Calculated properties

formula  space group  functional  result  lab value
MnCrVS3 (manganese chromium vanadium sulfide)  Cc  r2SCAN  volume 16.3 Å³/atom  -
SrCr2O4 (strontium chromium oxide)  Fd-3m  r2SCAN+U  energy of formation -2.52 eV/atom  -
PbC4F2  P-1  r2SCAN+rVV10  shear modulus 55 GPa; Young's modulus 137 GPa  -
LiPd2GaO6 (lithium palladium gallium oxide)  C2/c  r2SCAN  calculated band gap 2.07 eV  -
Zr2RhZn  Fm-3m  r2SCAN  density 8.04 g/cm³; cohesive energy 5.05 eV/atom; states at Fermi level 0.97 per eV per atom  -
Sc4Ni2InSi4 (scandium nickel indium silicide)  C2/m  r2SCAN  volume 16.5 Å³/atom  -
MnThI6 (manganese thorium iodide)  P-31c  r2SCAN+U  volume 44.6 Å³/atom  -
Sb2O5  Cc  r2SCAN  energy of formation -1.24 eV/atom  Sb2O5 (C2/c): formation enthalpy = -971.9 kJ/mol (298 K)